| formula | symmetry | system | functional | remark | result |
|---|---|---|---|---|---|
| ordered Sc$_{0.75}$In$_{0.25}$N | P4/mmm | neutral nitrogen vacancy (V$_{N}$) (next to 6 Sc), 32-atom cell | vdW-DF | doubtful | net spin moment of the cell 0.371 μB; largest spin moment on one atom 0.052 μB |
| CrSiTe$_{3}$ | R$\bar{3}$ | atomically thin sheet, 1 layer | PBE+D3(BJ) | - | net magnetic moment 0.60 μB/atom |
| TaAl$_{3}$ | - | slab model of the (100) surface, about 8 Å thick, with Cu for the outermost Al | DFT (PBEsol) | - | work function 4.05 eV |
| SnSi$_{5}$C$_{6}$ | P3m1 | - | DFT (PBE) | - | calculated widest gap near the Fermi level 0.929 eV; calculated gap between filled and empty levels 0.929 eV |
| SrCa$_{3}$Zn$_{2}$W$_{2}$O$_{12}$ | P1 | - | DFT-LDA | - | mean distance from Ca to its 8 nearest neighbours 2.476 Å |
| ordered Hf$_{0.125}$Zr$_{0.875}$N | C2/m | - | DFT-LDA | - | density of states within about 0.4 eV of the Fermi level 0.310 states/eV per atom |
| RbKBrI | P4/mmm | (110) face, 7.1 Å film | PBE+D3(BJ) | - | surface energy 0.17 J/m2 |
| WSeTe | P3m1 | - | DFT-LDA | - | calculated widest gap near the Fermi level 0.558 eV; calculated gap between filled and empty levels 0.558 eV |
| PtAgCu$_{2}$ | Pmm2 | (110) face, 8.8 Å film | DFT (r2SCAN) | - | surface energy 1.28 J/m2 |
| Y$_{2}$Al$_{3}$As$_{2}$ | C2/m | - | DFT (PBEsol) | - | formation energy -0.69 eV/atom |
| rhombohedral LaGaO$_{3}$ | - | (11$\bar{2}$0) face, 8.3 Å film | DFT (PBEsol) | - | surface energy 1.08 J/m2 |
| SrHBr | P4/nmm | neutral bromine self-interstitial (Br$_{i}$), 24-atom cell, from the pure elements | DFT (r2SCAN) | doubtful: a label or description may not fit the structure that was computed | formation energy 0.77 eV |